hydroxylated rutile SnO2(110) with 4.7 terminal and 4.7 bridging OH per nm², C atom (in C2H6In; bonded to 3 H and In; one of 2 alike) of the adsorbed product of the step O-H* + InMe3 → O-InMe2* + CH4, adsorbate coverage of 0.78 per nm² by r²SCAN ΔSCF on r²SCAN+rVV10 geometries (remark: its lab check passed, but had no case like this; the product may have lower forms) => E_B(C 1s) (adsorbate-free surface E_vac = 0, calibrated to one experimental line) 288.77 eV
In-Zn-O in the amorphous phase (In:Zn at. ratio 5:1), In atom (bonded to 5 O at 2.10 to 2.15 Å), quenched, defect-free, sample ID 6 by r2SCAN (remark: such values missed their lab check, which had only other elements; a learned potential made the glass) => ¹¹⁵In NQCC (C_Q) 216 MHz, EFG asymmetry parameter η 0.65
In-Ga-Zn oxide (amorphous, 10:1:1 metal atomic ratio), In atom (bonded to 6 O; 3.53 Å from the defect) at interstitial H (charge -1; as a hydroxyl; nearest metals Zn at 2.5 Å, In at 2.6 Å, In at 2.8 Å, In at 2.9 Å and In at 3.3 Å) by HSE06 on r²SCAN geometries (remark: such values missed their lab check, which had only other elements; a learned potential made the glass; it may ionize in a larger cell; metals trap two of the electrons, and in HSE06 such forms are almost never as stable as charge +1) => ¹¹⁵In NQCC (C_Q) 303 MHz
iridium (Fm-3m, No. 225), random substitution of iridium by iodine, concentration of 2.9 per 100 host sites by PBEsol => typical nearest-neighbour I–I separation 4.55 Å, typical shortest I–Ir distance for each I atom 2.71 Å, typical nearest-neighbour Ir–Ir separation 2.68 Å
hexagonal lanthanum oxide (P-3m1, No. 164), defect pair of hydrogen in an interstitial position and a hafnium dopant on a lanthanum site, 0 charge state, 4-fold coordinated O site, Cs symmetry by r2SCAN => mean H–La distance over 2 neighbors of the defect H atom in a 70-site cell with one k-point 2.473 Å, net spin magnetic moment 0 Bohr magnetons
WSi2 (I4/mmm), Bi migration by the vacancy mechanism, on Si's site, paired with a vacancy of Si by r2SCAN => QTAIM (Bader) net atomic charge of Bi at the saddle point 0.00 e, μ(Bi) at the transition state 0 Bohr magnetons, saddle-point relaxation volume 12.5 Å^3, nearest bismuth-tungsten distance at the transition state 2.67 Å, nearest bismuth-silicon distance at the transition state 2.70 Å
3C-silicon carbide (F-43m, No. 216), defect pair of a vacant silicon site and a boron dopant on a silicon site, 3C polytype, charge -1, spin 1, about Cs symmetry, nucleus: B with 4 C at 1.66 to 1.79 Å, part of the defect, 4.96 Å from the atom with the most spin by HSE06 (remark: the ground state is unsure; may be spin-contaminated; in a test radical the isotropic part was over 25% off the all-electron value) => isotropic ¹¹B hyperfine coupling constant 7.22 MHz, axial part b of the boron-11 hyperfine tensor (where A∥ = a + 2b) -0.65 MHz
titanium monosilicide (Pnma, No. 62), niobium dopant on a titanium site, Δμ_i ≤ 0 and vacancy E_f ≥ 0 as the only bounds on the rich limits, no limits from other compounds by RPBE on r²SCAN geometries (remark: not checked against measurements) => dissolution energy of Nb from bulk Nb (Ti-rich) 0.25 eV, dissolution energy of Nb from bulk Nb (Si-rich) -1.23 eV
trimolybdenum silicide (Pm-3n, No. 223), Sb impurity, Δμ_i ≤ 0 and vacancy E_f ≥ 0 as the only bounds on the rich limits, no limits from other compounds by PBEsol on r²SCAN geometries (remark: not checked against measurements) => activation energy for interstitial diffusion at equilibrium under Mo-rich conditions, referenced to the most stable site 10.18 eV, activation energy for interstitial diffusion at equilibrium under Si-rich conditions, referenced to the most stable site 8.70 eV
aluminum nitride (P6_3mc, No. 186), cleavage along a (10-10) plane doped with Te at N sites, wurtzite-type, Te sheet concentration 1.62 nm⁻², i.e. 1 per 4 (1×1) cells of the plane, no net charge, interplanar gap of 1.79 Å at the cut, each half ending in Al and N, Te inside the crystal prior to cleavage by r2SCAN (remark: on a k-mesh that may miss the band edges) => theoretical band gap including any defect levels 0.84 eV
β-Si3N4(0001) with 6.0 OH and 6.0 NH per nm², reaction O-H* + Si2Cl6 → O-Si(SiCl3)Cl2* + HCl (first ligand exchange; SiCl3 = trichlorosilyl), 1.50 nm² cell by r²SCAN+rVV10 (remark: a more strongly bound state lies off this path; the gas binds more strongly elsewhere, from where a barrier would be higher) => ΔZPE_ads (pre-reaction state) 0.01 eV
0.5 ML O(3-fold hollow)/Mo(110)-(2×1), C atom (in C6H18N3Ti; bonded to 3 H and N; one of 6 alike) of the adsorbed product of the step Ti(NMe2)4 → Ti(NMe2)3* + NMe2*, adsorbate coverage of 0.89 per nm² by r²SCAN ΔSCF on r²SCAN+rVV10 geometries (remark: not checked against measurements; the product may have lower forms) => core-level C 1s binding-energy shift (relative to C bonded to 3 H and N in gaseous Ti(NMe2)4, a mean over 8 such atoms, after adding the adsorbate-free surface's work function) -0.35 eV, initial-state part of the C 1s shift (relative to C bonded to 3 H and N in gaseous Ti(NMe2)4, a mean over 8 such atoms, after adding the adsorbate-free surface's work function) 1.32 eV, final-state (screening) part of the C 1s shift (relative to C bonded to 3 H and N in gaseous Ti(NMe2)4, a mean over 8 such atoms, after adding the adsorbate-free surface's work function) -1.67 eV
monoclinic HfO2 (P21/c), Sn on Hf's site next to interstitial N, charge 0, spin 1/2, about C1 symmetry, nucleus: Hf with 6 O at 2.03 to 2.23 Å and 1 N at 2.41 Å, 2.41 Å from the atom with the most spin by PBEsol on HSE06 geometries => integrated spin magnetization in the atom's Voronoi volume 0.029 electrons
SiF3N(CH3)2(ads) → SiF2N(CH3)2(ads) + F(ads) on HfSi(210) (Si termination, b < c < a setting) by optB88-vdW//rev-vdW-DF2 (remark: the same calculation in rev-vdW-DF2 missed its lab check; the barrier may be too low, as DFT didn't follow the whole path; DFT didn't follow the whole path) => activation energy (E_a) relative to the adsorbed reactant state 0.20 eV, E_TS − E(gas-phase reactant) -0.81 eV
pre-reactive complex in the gas-phase insertion reaction of IrH(PF3)4 with SiH2 to give Ir(SiH3)(PF3)4, multiplicity = 1 by ωB97X-D3(BJ) => relative entropy at 298 K and 1 bar (vs. separated reactants) -178.8 J/(mol K), P-Si distance (shortest additional bond between the two reactants) 3.13 Å, P-Si Mayer bond order (shortest additional bond between the two reactants) 0.15, P-Si distance (longest additional bond between the two reactants) 3.16 Å, P-Si Mayer bond order (longest additional bond between the two reactants) 0.17, total Hirshfeld charge of the reactant 1 fragment 0.33 e
alpha-quartz SiO2 (P3221), F on O's site next to S on O's site, charge 0, spin 1/2, about C1 symmetry, nucleus: Si with 2 O at 1.62 to 1.64 Å and 1 S at 2.11 Å, with the most spin by PBEsol on HSE06 geometries (remark: this charge is never the stable one; the isotropic part lacks core polarization) => ²⁹Si isotropic hyperfine coupling constant -1015 MHz, b(²⁹Si) (A∥ = a + 2b) -54.4 MHz
hydroxylated wurtzite ZnO(10-10) with 3.0 singly coordinated (terminal) OH, 3.0 bridging OH and 3.0 H2O per nm², reaction O-H* + AlCl3 → O-AlCl2* + HCl (first ligand exchange), surface supercell of 1.34 nm² by r²SCAN+rVV10 (remark: other bonds change too) => zero-point correction to the activation barrier from an intermediate -0.21 eV, ΔE_ZPE of the TS with respect to the separated reactants 0.01 eV, zero-point vibrational contribution to ΔE_ads in the pre-reaction state 0.04 eV, ΔE_ZPE of the overall reaction, from separated reactants to separated products -0.12 eV
gas-phase oxidative addition Rh(EtCp) + H2S → RhH(EtCp)(SH) by r²SCAN-D4//ωB97X-D3(BJ) (remark: the same calculation in ωB97M-V missed its lab check on transition metals' reaction enthalpies) => heat of reaction ΔH at 298 K -256.5 kJ mol⁻¹
N2O adsorbed on the (0001) surface of Ru precovered with 1.9 chd per nm², 1.59 nm² cell, chd: 1,3-cyclohexadiene by rev-vdW-DF2 => sum of net atomic Bader charges over the adsorbate -1.29 e, adsorption-induced work function shift Δφ 0.15 eV, ω_max of the adsorbate (harmonic) 857 cm-1
SiH4 on Si-terminated C54 TiSi2(111) with a preadsorbed iodine density of 6.6 × 10¹⁴ atoms/cm², A = 1.36 nm² by r²SCAN+rVV10//rev-vdW-DF2 (remark: the same calculation in rev-vdW-DF2 missed its lab check on clean surfaces; the surface itself rearranges; an adsorbed state may be short-lived; a pose with a barely broken bond is lower) => adsorption energy difference from the bare surface (positive if weaker) -0.01 eV
isolated Pb adatom on a 1T-PtSe2 monolayer by rev-vdW-DF2 (remark: the same calculation in r2SCAN+rVV10 missed its lab check on barriers) => E_a for hopping along the fast-diffusion direction 0.127 eV
As vacancy plus F close to the interface between Al2O3 and the cation-terminated (001) face of In0.5Ga0.5As, 4.9 Å into In0.5Ga0.5As from interface 1 (cation-terminated top (001) face of In0.5Ga0.5As, in contact with Al2O3) by HSE06 (remark: one site in one model; includes a wider rearrangement of the stack; not checked against measurements) => E_b (>0 bound) vs. interstitial F at 6.6 Å in In0.5Ga0.5As, E_F = E_VBM(In0.5Ga0.5As) 2.38 eV, binding energy (positive if bound) relative to interstitial F 6.6 Å into the In0.5Ga0.5As, Fermi level at mid-gap of In0.5Ga0.5As 2.02 eV, fluorine binding energy (> 0 if bound) relative to the interstitial 6.6 Å within In0.5Ga0.5As, E_F at the CBM of In0.5Ga0.5As 1.69 eV
cobalt (Fm-3m, No. 225), Ag solute atom at the (111) surface, (332) vicinal, no reconstruction, step B (close-packed, triangular microfacet), 11.3 Å terraces, 1 Ag/7.3 Å of step, vs. first-layer Ag_Co at mid-terrace by r²SCAN+rVV10 on rescaled PBEsol geometries (remark: not checked against measurements) => site energy for substitution of a step-edge Co atom -0.63 eV, E_site (solute replacing top-layer Co at the step foot) 0.78 eV, energy of the adatom site at the step, with the extra Co atom at its bulk chemical potential -0.56 eV, terrace adatom site energy E_site (bulk reference for the extra host Co atom) -0.14 eV
V_Al near the interface of coherently strained Al0.25Ga0.75N on GaN(0001), 6.1 Å inside Al0.25Ga0.75N, measured from interface 2 with the N-polar (000-1) face of GaN, bonded to 4 N by TASK (remark: one site in one model; the same calculation in HSE06 missed its lab check) => thermodynamic charge transition level ε(0/-1) referenced to the GaN valence band maximum 0.85 eV, thermodynamic charge transition level ε(-1/-2) referenced to the GaN valence band maximum 1.26 eV, thermodynamic charge transition level ε(-2/-3) referenced to the GaN valence band maximum 1.60 eV